DFT results

PBEsol at r²SCAN's lattice predicts that the B<sub>Si</sub>-V<sub>N</sub> complex in beta-Si<sub>3</sub>N<sub>4</sub> (charge +2, Cs symmetry, local vibrational mode: the only one, mainly a stretch of N-B) (remark: may lie within the host's longitudinal optical band) has an ω<sub>harm</sub> of 1178 cm⁻¹.

PBEsol ΔSCF on r²SCAN+rVV10 geometries gives a Hf atom (bonded to 4 F, and to 3 O of the surface) of intact adsorbed HfF4 on dehydrated amorphous SiO<sub>2</sub> with strained, exposed Si sites and 1.4 free OH/nm² (surface coverage 0.69 nm⁻²) (remark: its lab check passed, but had no case like this; one small patch, and a learned potential made the glass; the surface is metastable, as it has a lower form; partly dissociated, with a bond stretched by over 18%; its calibration, in a metal, may not carry over; at best metastable, as a reacted form is lower; less sure for a transition metal in a compound) an E<sub>B</sub>(Hf 4f7/2) (adsorbate-free surface E<sub>vac</sub> = 0, calibrated to one experimental line) of 23.34 eV.